Computed values

formula, method, "dTS(Al-N), breaking bond [Å]", "abs(ν_imag) at the TS, rigid slab [cm⁻¹]", net QTAIM charge on the adsorbate in the transition state [e], ZPE(TS) − ZPE(reactant state) [eV]
surface step Al(N(CH3)2)(EtCp)* → Al(EtCp)* + N(CH3)2* on the Al/Ru-terminated RuAl(110) surface, rev-vdW-DF2, 2.55, 46, 0.22, -0.05